Computed values

ordered Si0.5Ge0.25Sn0.25 (space group P2/m) by DFT (r2SCAN) → volume 24.2 Å³ per atom